Calculations on a complex of Ti replacing Zr and Sr replacing Zr in monoclinic zirconium(IV) oxide (charge -2, atom: Ti with 6 O at 1.78 to 2.19 Å, part of the defect) with HSE06 ΔSCF on r2SCAN geometries (remark: such values missed their lab check, which had only other elements) yield a ΔEB(Ti 2p) relative to Ti_Zr (q = 0) of -0.60 eV.
With r2SCAN ΔSCF, we obtain for a complex of Ti replacing Hf and Mg replacing Hf in ordered Hf0.5Zr0.5O2 (#7) (polar orthorhombic phase, Hf and Zr in alternate (001) planes, charge -2, atom: Ti with 7 O at 1.80 to 2.46 Å, part of the defect) (remark: such values missed their lab check, which had only other elements) a ΔEB(Ti 2p) relative to Ti_Hf (q = 0) of -0.57 eV, a Ti 2p initial-state CLS vs. Ti_Hf (q = 0) of -0.61 eV and a final-state contribution to the Ti 2p core-level shift relative to Ti on the Hf site in charge state 0 of 0.04 eV.